DFT results

formula	space group	theory	result
SrGaTaSe5	C2/c	hybrid DFT (HSE06)	calculated smallest valence-to-conduction band gap at the same k-point 0.285 eV
MoSn2S4Se2	P-3m1	r2SCAN+rVV10	N(E) within ~0.2 eV of E_F 0.261 states/eV per atom